First-principles data

- Sc2CuGa in P4/mmm: rev-vdW-DF2 calculated band gap Eg 0.0 eV
- AgAlSTe in Cc: GW (G₀W₀@r2SCAN) calculated band gap Eg 2.6 eV